DFT results

When ThAuAl (space group P-62m) is calculated with r²SCAN+rVV10, the calculated band gap is 0.00 eV.